Computed values

Cs4EuBr6 (R-3c) / r2SCAN+rVV10 / electron effective mass m* 0.39 mₑ